Simulation summary

At the r2SCAN level, an H atom (of a hydroxyl; nearest O at 0.974 and 2.02 Å; its O has Zn at 2.10 Å (which has 4 O), In at 2.17 Å (5 O), In at 2.65 Å (6 O)) at interstitial H (charge +1; as a hydroxyl; nearest metals Ga at 2.4 Å, Zn at 2.5 Å, In at 2.6 Å, In at 3.1 Å and Zn at 3.1 Å) in amorphous InGaZnO4 (cooled at 3 K/ps) (remark: such values missed their lab check, which had only other elements; a learned potential made the glass) shows a ²H quadrupole coupling C_Q (eQV_zz/h) of 0.273 MHz and a η_Q of 0.03.
According to LAK on r²SCAN geometries, an H atom (neighbours Ga at 1.59 Å (which has 3 O), Ga at 2.15 Å (4 O); nearest O at 2.50 and 2.64 Å) at an O vacancy holding one H (charge +1; as H on metal; the missing O was bonded to 3 Ga; nearest metals Ga at 2.0 Å, Ga at 2.0 Å, Ga at 2.2 Å, Ga at 3.1 Å and Ga at 3.3 Å) in Ga₂O₃ with an amorphous structure (remark: such values missed their lab check, which had only other elements; a learned potential made the glass) has a ²H quadrupole coupling C_Q (eQV_zz/h) of 0.072 MHz and a η_Q of 0.20.
At the HSE06 on r²SCAN geometries level, an H atom (neighbours Ga at 1.56 Å (which has 4 O), In at 2.09 Å (5 O); nearest O at 2.45 and 2.45 Å) at interstitial H (charge -1; as H on metal; nearest metals Ga at 1.6 Å, In at 2.1 Å, Ga at 3.0 Å, Ga at 3.1 Å and Ga at 3.4 Å) in amorphous indium gallium oxide with an atomic In:Ga ratio of 2:1 (remark: such values missed their lab check, which had only other elements; a learned potential made the glass; usually not the lowest form at this charge) shows a ²H quadrupole coupling C_Q (eQV_zz/h) of 0.096 MHz and a η_Q of 0.09.
According to LAK on r²SCAN geometries, an H atom (of a hydroxyl; nearest O at 0.971 and 2.16 Å; its O has Ga at 1.85 Å (which has 4 O), Zn at 1.97 Å (4 O)) at interstitial H (charge +1; as a hydroxyl; nearest metals Ga at 2.4 Å, Zn at 2.6 Å, Ga at 2.7 Å, Zn at 2.9 Å and Ga at 3.1 Å) in amorphous gallium zinc oxide with an atomic Ga:Zn ratio of 1:1 (remark: such values missed their lab check, which had only other elements; a learned potential made the glass) has a ²H quadrupole coupling C_Q (eQV_zz/h) of 0.277 MHz and a η_Q of 0.06.
According to r2SCAN, an H atom (of a hydroxyl; nearest O at 0.979 and 1.95 Å; its O has Ga at 1.82 Å (which has 4 O), In at 2.20 Å (4 O)) at interstitial H (charge -1; as a hydroxyl; nearest metals Ga at 2.4 Å, In at 2.8 Å, In at 3.0 Å, In at 3.2 Å and Ga at 3.2 Å) in amorphous In-Ga-Zn oxide (In:Ga:Zn = 3:2:1) (remark: such values missed their lab check, which had only other elements; a learned potential made the glass; it may ionize in a larger cell; metals trap two of the electrons, and in HSE06 such forms are almost never as stable as charge +1; includes a lasting rearrangement of the glass) has a ²H quadrupole coupling C_Q (eQV_zz/h) of 0.253 MHz and a η_Q of 0.06.
According to r2SCAN, an H atom (of a hydroxyl; nearest O at 0.989 and 1.79 Å; its O has In at 2.14 Å (which has 6 O), In at 2.25 Å (6 O), In at 2.30 Å (6 O)) at interstitial H (charge +1; as a hydroxyl; nearest metals In at 2.4 Å, In at 2.6 Å, In at 2.7 Å, In at 2.8 Å and In at 3.1 Å) in amorphous indium gallium zinc oxide with an atomic ratio of In:Ga:Zn = 10:1:1 (remark: such values missed their lab check, which had only other elements; a learned potential made the glass) has a ²H quadrupole coupling C_Q (eQV_zz/h) of 0.225 MHz and a η_Q of 0.06.
At the HSE06 on r²SCAN geometries level, an H atom (of a hydroxyl; nearest O at 0.978 and 2.08 Å; its O has Ga at 1.96 Å (which has 5 O), In at 2.17 Å (4 O)) at interstitial H (charge -1; as a hydroxyl; nearest metals Ga at 2.4 Å, In at 2.8 Å, Ga at 2.9 Å, Ga at 3.1 Å and Ga at 3.4 Å) in amorphous indium gallium oxide with an atomic In:Ga ratio of 1:2 (remark: such values missed their lab check, which had only other elements; a learned potential made the glass; metals trap two of the electrons, and in HSE06 such forms are almost never as stable as charge +1) shows a ²H quadrupole coupling C_Q (eQV_zz/h) of 0.262 MHz and a η_Q of 0.07.
At the r2SCAN level, an H atom (neighbours Ga at 1.72 Å (which has 4 O), Ga at 1.73 Å (3 O); nearest O at 2.73 and 2.81 Å) at an O vacancy holding one H (charge -1; as H on metal; the missing O was bonded to 2 Ga and 1 Zn; nearest metals Ga at 1.8 Å, Ga at 1.9 Å, Ga at 3.1 Å, Ga at 3.1 Å and Zn at 3.3 Å) in amorphous gallium zinc oxide with an atomic Ga:Zn ratio of 2:1 (remark: such values missed their lab check, which had only other elements; a learned potential made the glass; metals trap two of the electrons) shows a ²H quadrupole coupling C_Q (eQV_zz/h) of 0.072 MHz and a η_Q of 0.19.
According to r2SCAN, an H atom (neighbours Ga at 1.55 Å (which has 4 O), Ga at 1.73 Å (5 O); nearest O at 2.28 and 2.33 Å) at interstitial H (charge -1; as H on metal; nearest metals Ga at 1.5 Å, Ga at 1.7 Å, Ga at 2.9 Å, In at 3.0 Å and In at 3.3 Å) in amorphous indium gallium oxide with an atomic In:Ga ratio of 1:1 (remark: such values missed their lab check, which had only other elements; a learned potential made the glass; usually not the lowest form at this charge) has a ²H quadrupole coupling C_Q (eQV_zz/h) of 0.106 MHz and a η_Q of 0.17.
According to HSE06 on r²SCAN geometries, an H atom (neighbours Ga at 1.55 Å (which has 3 O), In at 2.28 Å (5 O); nearest O at 2.30 and 2.33 Å) at interstitial H (charge -1; as H on metal; nearest metals Ga at 1.6 Å, In at 2.3 Å, In at 3.0 Å, Ga at 3.4 Å and In at 3.5 Å) in amorphous indium gallium oxide with an atomic In:Ga ratio of 3:1 (remark: such values missed their lab check, which had only other elements; a learned potential made the glass; usually not the lowest form at this charge; includes a lasting rearrangement of the glass) has a ²H quadrupole coupling C_Q (eQV_zz/h) of 0.070 MHz and a η_Q of 0.28.
According to LAK on r²SCAN geometries, an H atom (neighbours Ga at 1.58 Å (which has 3 O); nearest O at 2.69 and 2.69 Å) at an O vacancy holding one H (charge +1; as H on metal; the missing O was bonded to 2 In and 1 Ga; nearest metals Ga at 1.8 Å, In at 2.5 Å, In at 2.5 Å, Zn at 3.2 Å and In at 3.6 Å) in amorphous indium gallium zinc oxide with an atomic ratio of In:Ga:Zn = 5:1:6 (remark: such values missed their lab check, which had only other elements; a learned potential made the glass) has a ²H quadrupole coupling C_Q (eQV_zz/h) of 0.074 MHz and a η_Q of 0.15.
At the LAK on r²SCAN geometries level, an H atom (neighbours Ga at 1.60 Å (which has 4 O), Zn at 2.09 Å (4 O); nearest O at 2.38 and 2.47 Å) at interstitial H (charge -1; as H on metal; nearest metals Ga at 1.6 Å, Zn at 2.1 Å, In at 2.8 Å, Zn at 3.0 Å and Zn at 3.2 Å) in amorphous indium gallium zinc oxide with an atomic ratio of In:Ga:Zn = 1:2:1 (remark: such values missed their lab check, which had only other elements; a learned potential made the glass; usually not the lowest form at this charge) shows a ²H quadrupole coupling C_Q (eQV_zz/h) of 0.066 MHz and a η_Q of 0.28.